Computed values

formula; space group; functional; result
RbNa2CrO4; I-42m, no. 121; HSE06, on the structure from r²SCAN+U, of the electrons alone, at long wavelengths; "refractive index anisotropy (Δn) 0.008; optical refractive index 1.660"
RaSi6N8; Imm2, no. 44; an optimally tuned hybrid (PBE-based); "tuned short-range exact-exchange mixing parameter 26.9 %; position variance ⟨r²⟩ − ⟨r⟩² of the tuning Wannier function 1.40 Å²"